compound, symmetry, system, method, remark, surface formation energy [J m-2]
YPt2Zn4, P42/mnm, (100) surface, DFT-r2SCAN, -, 1.21
TcNi7(1 0 0) surface, "Fm-3m, No. 225", -, DFT-r2SCAN, -, 2.50
Fe3Cu, Pm-3m, (110) surface, DFT-r2SCAN, -, 2.32
V7W2Mo2, C2/m, (51-1) surface, DFT-r2SCAN, -, 2.84
antifluorite Rh2As(1 1 1) surface, -, -, DFT-r2SCAN, -, 1.56
TiAl2(1 1 4) surface, "I4_1/amd, No. 141", -, DFT-r2SCAN, -, 1.80
wülfingite (zinc hydroxide), -, (0 1 0)-oriented surface, r²SCAN+rVV10, -, 0.79
Sr2Sn(0 0 1) surface, "Pnma, No. 62", -, DFT-r2SCAN, -, 0.57
Ti2Ni3Zn(11-21) surface, "P-3m1, No. 164", -, DFT-r2SCAN, -, 2.07
CuRh2O4, I41/amd, (103) surface, DFT-r2SCAN, -, 1.48
LiTi2O4 spinel(1 1 1) surface, -, -, DFT-r2SCAN, -, 1.20
Sc4Ir3, R-3, (11-20) surface, DFT-r2SCAN, -, 1.42
Cu2CdSiSeS3(1 1 -2) surface, "Cm, No. 8", -, DFT-r2SCAN, -, 0.53
ScAuSi(10-12) surface, "P-6m2, No. 187", -, DFT-r2SCAN, -, 1.42
ordered Cd0.5Zn0.5Se(1 1 2) surface, "P-4m2, No. 115", -, r²SCAN+rVV10, -, 0.50
V3Co20B6(1 0 0) surface, "Fm-3m, No. 225", -, DFT-r2SCAN, -, 2.90
TlSr2CaCu2O7, P4/mmm, (112) surface, DFT-r2SCAN, -, 1.09
Mg2Te3O8(1 1 1) surface, "C2/c, No. 15", -, DFT-r2SCAN, -, 0.48
BaAu5(11-20) surface, "P6/mmm, No. 191", -, DFT-r2SCAN, -, 0.77
NaGdTi2O6(1 0 0) surface, "Pmn2_1, No. 31", -, DFT-r2SCAN, -, 1.26
Mg2MnF6(11-20) surface, "P-31m, No. 162", -, r²SCAN+U, -, 0.77
cadmium telluride (CdTe), -, (3 3 1)-oriented surface, r²SCAN+rVV10, may be polar, 0.49
Y3CuGeSe7(11-22) surface, "P6_3, No. 173", -, DFT-r2SCAN, -, 0.60
Ca2Zn3Pb6(0 1 0) surface, "Cmcm, No. 63", -, DFT-r2SCAN, -, 0.40